Calculated properties

laitakarite (Bi4Se3) (#166) by r2SCAN+D4 => contrast of the reflectance between polarisations at 1064 nm 4 points